InMgYS4 in Imma, No. 74, point defect N_S, 8i site, fractional coordinates 0.24, 0.25, 0.01, growth regime where this defect forms most readily
functional: r2SCAN with HSE06 band edges
remark: further charges may be stable
defect formation energy with EF halfway between the VBM and CBM: 2.79 eV

ε-Al8Fe5, isolated Cu solute atom
functional: r²SCAN
remark: it replaces Al
solution enthalpy at the solid solubility limit: -0.20 eV
volume change of the host lattice: -1.7 Å³ per solute atom

stannite-type HgCu2GeS4, point defect F_S
functional: HSE
trap level Et − Ev (+1/0): 1.08 eV
trap depth Ec − Et (+1/0): 0.00 eV

PdLaAs2(1 1 0) slab in Cmcm, No. 63, top layer La, then As
functional: r²SCAN
work function: 3.09 eV

Nd2CoS2O14Te2(0 0 1) slab in P-1, No. 2, top layer a half-occupied layer of Co, then O
functional: r2SCAN+U
remark: 4f moments left out
Co magnetic moment (topmost sites, within atomic spheres): 2.41 Bohr magnetons

Dy2OS2 in Pnma, Cl on S's site, site 4c at 0.32 0.25 0.55, in the growth that favours it most
functional: r2SCAN with HSE06 band edges
remark: further charges may be stable
E_form at the VBM (q = +1): -2.10 eV

GaNaH3BP2O10(1 0 -1) slab in C2/c, No. 15, top layer a half-occupied layer of O, then P, HO, O, a half-occupied layer of O and O
functional: r²SCAN
shift of the outer O atoms toward the vacuum, relative to the slab midplane: 0.08 Å

ordered crystalline ZnGaInO4, Fe diffusing interstitially, q=+3, unpaired electrons: 5
functional: RPA+ on HSE06's orbitals
remark: this method missed its lab check
diffusion barrier along [0 1 0]: 1.14 eV